Calculated properties

[r2SCAN+rVV10] WMo3Se2Te6 in Imm2, no. 44 (remark: doubtful: it includes the strain energy of another functional's geometry): formation energy from the elements = -0.33 eV/atom
[RPBE] Cr3SnO8 in C2/m, no. 12, under 9 GPa pressure: net spin moment = 0.50 Bohr magnetons per atom
[DFT-PBE] CoNiCu2 in Cmmm, no. 65: calculated band gap = 0.00 eV
[HSE06@PBE] SnSi2O6 in C222, no. 21: calculated band gap = 5.00 eV